With PBEsol0, we obtain for Ag1 Br4 Hg1 Li1 (space group I-4) an elastic Debye temperature θ_D of 105.0 K.

Calculations on ordered Cs0.5Rb0.5VN2 (space group F-43m) with HSE06 yield an elastic Debye temperature θ_D of 423.0 K.

Calculations on ordered Zn0.5Hg0.5Se (space group Cm) with PBEsol yield an elastic Debye temperature θ_D of 193.7 K.

With SevenNet-l3i5 (machine-learned potential), we obtain for Ag1 Cl3 Rb1 (space group C2/c) (remark: doubtful: it relaxed to a cell whose proportions differ from the given one's by over 8%) an elastic Debye temperature θ_D of 158.2 K.

Calculations on Al5 Co2 Ti4 (space group P2/m) with r2SCAN yield an elastic Debye temperature θ_D of 573.4 K.

Calculations on Cs2 F4 O2 Te1 (space group C2/m) with PBEsol yield an elastic Debye temperature θ_D of 167.4 K.

With PBEsol, we obtain for Pd8AgZn2 (space group C2/m) an elastic Debye temperature θ_D of 302.9 K.

With PBEsol, we obtain for Hf6C3O2 (space group C2/m) an elastic Debye temperature θ_D of 435.5 K.

With HISS, we obtain for BaSrUNiO6 (space group F-43m) an elastic Debye temperature θ_D of 395.4 K.

Calculations on Au2 Pd8 Te1 (space group C2/m) with PBEsol yield an elastic Debye temperature θ_D of 230.5 K.

Calculations on Al2 Mg1 S1 Se3 (space group Cm) with HSE06 yield an elastic Debye temperature θ_D of 283.9 K.

Calculations on As2 In6 N3 P1 (space group P31m) with PBEsol yield an elastic Debye temperature θ_D of 253.3 K.